Simulation summary

With r2SCAN+rVV10, we obtain for the band of the bend of OH bonded to Si (mixed with the Si-O stretch of OH bonded to Si; motion of the slab's own bonds; the highest in wavenumber of 3 such; one mode per cell) at the reacting site before the step O-H* + O-MoOCl3* → (O)2MoOCl2* + HCl (earlier: MoOCl4 binds at O-H and loses Cl as HCl) on amorphous SiO<sub>2</sub> with a surface OH density of 4.1 nm⁻² (1.5 nm² cell) (remark: not checked against measurements; one small patch, and a learned potential made the glass) an out-of-plane IR intensity per cell of 15 km/mol.